Computed values

Pd4Ag3 (space group R-3m), (10-17) surface by r2SCAN (remark: on (10−17), next to Pd) => ΔE‡_diss(O2*, r²SCAN) 0.45 eV, r²SCAN transition state energy for dissociative chemisorption of O2 -0.321 eV